When Ti3SrRa2O9 in Cmm2 is calculated with r2SCAN shifted to the HSE06 gap, the refractive index along the a axis at 589 nm is 2.31, the refractive index along the b axis at 589 nm is 2.30 and the nc(589 nm) is 2.22. When Yb2LiCl5 in C2/c is calculated with r²SCAN, the elastic stiffness constant C11 is 54.5 GPa, the elastic stiffness constant C12 is 29.2 GPa, the elastic stiffness constant C13 is 31.7 GPa, the elastic stiffness constant C22 is 57.9 GPa, the elastic stiffness constant C23 is 29.7 GPa and the elastic stiffness constant C33 is 69.4 GPa.